First-principles data

Task: estimate the r2SCAN ΔSCF on r2SCAN+rVV10 geometries result for a surface Ti atom (bonded to 5 N, and to Si of the adsorbate; 0.1 Å below the adsorbate-free surface's top heavy atom) beside reacted SiI4 (split into I3Si (on Ti) and I (on Ti)) on clean TiN(100) slab (surface coverage 0.86 nm⁻²) (remark: its lab check passed, but had no case like this; its calibration, in a metal, may not carry over; other products may be lower).
Answer: binding energy of the Ti 2p3/2 photoemission line (zero at the Fermi level, calibrated using one measured line) 454.74 eV

Q: What does RPBE ΔSCF on r2SCAN+rVV10 geometries give for a surface Ti atom (bonded to 7 Si, and to N of the adsorbate; 0.2 Å above the adsorbate-free surface's top heavy atom) beside intact adsorbed ZrCp(NMe2)3 on bare (001) surface of C54-TiSi2 (surface coverage 0.64 nm⁻²) (remark: its lab check passed, but had no case like this; the thin slab distorts; the surface is metastable, as it has a lower form; its calibration, in a metal, may not carry over; at best metastable, as a reacted form is lower)?
A: The binding energy of the Ti 2p3/2 photoemission line (zero at the Fermi level, calibrated using one measured line) is 454.11 eV.

Task: estimate the HSE06 ΔSCF on r2SCAN+rVV10 geometries result for a Ti atom (in I2Ti; bonded to 2 I, and to 2 O of the surface) of the adsorbed product of the step O-H* + O-TiI3* → (O)2TiI2* + HI (earlier: TiI4 binds at O-H and loses I as HI) on hydroxylated anatase TiO2(001), with 4.7 terminal OH per nm² (coverage 0.78 per nm²) (remark: its lab check passed, but had no case like this; the real surface's full reconstruction is left out; its calibration, in a metal, may not carry over; the product may have lower forms; less sure for a transition metal in a compound).
Answer: binding energy Eb of the titanium 2p3/2 level with respect to the vacuum level of the surface without adsorbates (calibrated to one measured line) 462.60 eV